Calculated properties

| Formula | Space group | Functional | Remark | Highest Γ-point phonon frequency [1/cm] |
|---|---|---|---|---|
| Mg2N2Sr | P4mm, tetragonal | SevenNet-l3i5 (machine-learned potential) | without LO-TO splitting | 575 |